amorphous HfO2 with 6.7 F per nm², reaction Hf* + 4 F* + 4 SiCl4(g) → Hf vacancy + HfCl4(g) + 4 SiFCl3(g) at a top Hf atom (originally bonded to 5 F and 1 O), 1.19 nm² cell by ωB97M-V//r²SCAN+rVV10 (remark: r2SCAN+rVV10 missed its lab check on which materials etch; one patch of a glass that a learned potential made; the surface is metastable, as it has a lower form) => overall energy of reaction per atom etched 3.16 eV
β-ZrF4(100) with one extra ZrF4 unit, reaction Zr* + 4 F* + 3 Hhfac(g) → ZrF(hfac)3(g) + 3 HF(g) at the added Zr atom (originally bonded to 6 F), 1.54 nm² surface cell by r²SCAN+rVV10 (remark: this method missed its lab check on which materials etch) => overall energy of reaction per atom etched 1.52 eV
fluorinated wurtzite ZnO(10-10) with 11.9 F/nm², reaction Zn* + 2 F* + 2 CO(g) → Zn vacancy + ZnF2(CO)2(g) at a top Zn atom (originally bonded to 4 F and 1 O), 1.34 nm² surface cell by rev-vdW-DF2//r²SCAN+rVV10 (remark: not checked against measurements; the surface is metastable, as it has a lower form) => overall energy of reaction per atom etched 1.83 eV
(-111) crystal plane of beta-phase ZrF4, as a surface, reaction Zr* + 4 F* + 4 Hacac(g) → Zr vacancy + Zr(acac)4(g) + 4 HF(g) at a top Zr atom (originally bonded to 6 F), 1.80 nm² surface cell by RPBE//r²SCAN+rVV10 (remark: r2SCAN+rVV10 missed its lab check on which materials etch) => overall energy of reaction per atom etched 2.50 eV